hexagonal ZrPtAl [P6̄2m, no. 189]
functional: CHGNet 0.3.0 (machine-learned potential)
volume: 18.0 Å³ per atom

cubic HfMnIr₂ [Fm3̄m, no. 225]
functional: DFT-HSE06
calculated band gap: 0.00 eV

orthorhombic WCo₅ [Cmmm, no. 65]
functional: DFT-r2SCAN
density: 11.73 g/cm³
mean distance to the nearest neighbour: 2.464 Å
lattice constant a: 3.522 Å
lattice constant b: 10.84 Å
lattice constant c: 3.548 Å
mean distance from the W site to its 12 nearest neighbours: 2.544 Å

tetragonal BaAgPTe₄ [I4̄, no. 82]
functional: BLYP
hole mass (harmonic mean over directions): 0.485 m_e

monoclinic MgMn₃SeSTe₂ [Cm, no. 8]
functional: BLYP
largest spin moment on one atom: 4.691 μB

orthorhombic NbVN₂ [Imm2, no. 44]
functional: WC
density of states within about 0.4 eV of the Fermi level: 0.220 states/eV per atom

Co3P2O8 [Cmce]
functional: PET-OMat-S (machine-learned potential)
remark: without LO-TO splitting
top optical phonon: 1025 cm⁻¹

trigonal TePCl [P3m1, no. 156]
functional: DFT (LDA)
hole mass (harmonic mean over directions): 0.829 m_e
shear modulus (Hill average): 24.85 GPa
Young's modulus (Hill average): 61.88 GPa
elastic constant C11: 104.1 GPa
elastic constant C12: 25.00 GPa

C10H12O8 [P-1], at 1.5 GPa
functional: rVV10
remark: doubtful
mean electron mass: 4.51 electron masses

triclinic PPbF₇ [P1̄, no. 2]
functional: r²SCAN+rVV10
lattice constant a: 4.549 Å
lattice constant b: 7.054 Å
lattice constant c: 7.224 Å
density: 5.671 g/cm³
mean distance to the nearest neighbour: 1.767 Å

monoclinic C₄H₂₁NO₆ [P2₁/m, no. 11], pressurized to 1 GPa
functional: rVV10
remark: without LO-TO splitting
top optical phonon: 3292 cm⁻¹

monoclinic W₂Pt₂S₃Se₅ [Pm, no. 6]
functional: TM
reflectance at 589 nm: 43.64 %
refractive index at 589 nm: 3.958
extinction coefficient at 589 nm: 1.873
refractive index at 193 nm: 2.041
extinction coefficient at 193 nm: 1.878

orthorhombic NbTa₃B₄ [Pmm2, no. 25]
functional: DFT-r2SCAN
density of states within about 0.2 eV of the Fermi level: 0.202 states/eV per atom

tetragonal Ti₂Fe₂Rh₂SiAl [P4̄m2, no. 115]
functional: DFT-PBEsol
net moment: 0.12 μB per atom

orthorhombic Cr₂Fe [Fmmm, no. 69]
functional: PBEsol+SOC
density of states within about 0.2 eV of the Fermi level: 0.908 states/eV per atom
largest spin moment on one atom: 1.818 μB
largest orbital moment on one atom, in size: 0.040 μB

UReB3 [P63/mmc]
functional: DFT-r2SCAN
density of states within about 0.2 eV of the Fermi level: 0.659 states/eV per atom

orthorhombic AgCu₄PtSn₂ [Pmm2, no. 25]
functional: PET-OMat-S (machine-learned potential)
volume: 15.6 Å³ per atom

tetragonal ScMnGe [P4/nmm, no. 129]
functional: DFT-PBEsol
energy of formation: -0.60 eV per atom

TaTi5Co2 [P-4m2]
functional: DFT-HSE06
lowest optical phonon at the zone centre (negative if imaginary): -81.76 cm⁻¹

trigonal CuAuAgSn₂ [P3m1, no. 156]
functional: DFT-HSE06
energy of formation: 0.10 eV per atom

monoclinic SnSSe [Pm, no. 6]
functional: MACE-MPA-0+D3(BJ) (machine-learned potential)
volume: 24.0 Å³ per atom

hexagonal VCu₃ [P6₃/mmc, no. 194]
functional: DFT-r2SCAN
net moment: 0.00 μB per atom

C7H7ClO4 [P-1]
functional: DFT (LDA)
remark: doubtful
mean electron mass: 7.23 electron masses

monoclinic Ag₂AuSb₄ [C2/m, no. 12]
functional: DFT-r2SCAN
lowest optical phonon at the zone centre (negative if imaginary): 27.52 cm⁻¹